{"formula": "Ca4CTeI2(0 1 0) surface", "sg": "C2/m", "case": "slab thickness = 6.2 Å", "xc": "PBE", "average nearest-neighbor distance ⟨dNN⟩ [Å]": 2.647, "slab thickness d between the centres of the outermost atoms [Å]": 4.656, "minimum nearest-neighbour distance [Å]": 1.328}